r2SCAN gives orthorhombic Pt-In-Ga compound Pt2InGa (Pmmn) (wavelength: 920, thickness: 10) a mean absorption cross section per unit volume of a small sphere in water at wavelengths from 400 to 700 nm of 15.7 μm² per μm³, a mean absorption cross section per unit volume of a small sphere in water at wavelengths from 700 to 1350 nm of 7.1 μm² per μm³ and a ⟨ε_2^inter⟩ (λ = 800–2500 nm) of 20.4. r2SCAN gives orthorhombic Tm-Ni-Pb compound Tm6Ni2Pb (Immm) (wavelength: 430, thickness: 10) a mean absorption cross section per unit volume of a small sphere in water at wavelengths from 400 to 700 nm of 16.6 μm² per μm³, a mean absorption cross section per unit volume of a small sphere in water at wavelengths from 700 to 1350 nm of 5.5 μm² per μm³ and a ⟨ε_2^inter⟩ (λ = 800–2500 nm) of 37.5. PBEsol gives tetragonal Zr-Mo compound ZrMo7 (P4/mmm) (wavelength: 633, thickness: 10) a mean absorption cross section per unit volume of a small sphere in water at wavelengths from 400 to 700 nm of 9.2 μm² per μm³, a mean absorption cross section per unit volume of a small sphere in water at wavelengths from 700 to 1350 nm of 3.4 μm² per μm³ and a ⟨ε_2^inter⟩ (λ = 800–2500 nm) of 44.1. r2SCAN predicts that hexagonal Y-In compound Y2In (P6_3/mmc) (wavelength: 633, thickness: 10) has a mean absorption cross section per unit volume of a small sphere in water at wavelengths from 400 to 700 nm of 18.8 μm² per μm³, a mean absorption cross section per unit volume of a small sphere in water at wavelengths from 700 to 1350 nm of 5.44 μm² per μm³ and a ⟨ε_2^inter⟩ (λ = 800–2500 nm) of 23.3. PBEsol gives orthorhombic strontium lanthanum telluride SrLa3Te4 (Cmmm) (wavelength: 633, thickness: 10) a mean absorption cross section per unit volume of a small sphere in water at wavelengths from 400 to 700 nm of 10.9 μm² per μm³, a mean absorption cross section per unit volume of a small sphere in water at wavelengths from 700 to 1350 nm of 21.1 μm² per μm³ and a ⟨ε_2^inter⟩ (λ = 800–2500 nm) of 3.3. PBEsol predicts that monoclinic V6SiC3 (P2_1/m) (wavelength: 633, thickness: 10) has a mean absorption cross section per unit volume of a small sphere in water at wavelengths from 400 to 700 nm of 13.9 μm² per μm³, a mean absorption cross section per unit volume of a small sphere in water at wavelengths from 700 to 1350 nm of 4.3 μm² per μm³ and a ⟨ε_2^inter⟩ (λ = 800–2500 nm) of 45.5. r2SCAN predicts that Ho4C2As (Cmcm) has a mean absorption cross section per unit volume of a small sphere in water at wavelengths from 400 to 700 nm of 11.8 μm² per μm³. r2SCAN predicts that tetragonal Mn-Rh-Pt compound Mn6RhPt (P4/mmm) has a mean absorption cross section per unit volume of a small sphere in water at wavelengths from 400 to 700 nm of 12.5 μm² per μm³.